When Th8Au9In7 [F-43m] is calculated with r²SCAN, the volumetric mass density is 11.31 g/cm3, the formation energy with respect to competing phases is 36 meV per atom, the atomization energy per atom is 4.66 eV/atom and the Fermi-level density of states is 0.69 per eV per atom. We ran r²SCAN+U+rVV10 on VF4 [C2/c] and found that its modulus of rigidity (G) is 14 GPa and its E is 35 GPa.